Computed values

Calculations on Sc₄InAl₃N₈ (scandium indium aluminum nitride) (R3m) with DD-r2SCANH yield a calculated minimum direct energy gap of 2.389 eV.
With rev-vdW-DF2, we obtain for the Y-Zn-Ga compound Y₄ZnGa₃ (P4/mmm) a density of states N(E) averaged over approximately EF ± 0.2 eV of 0.545 states/eV per atom.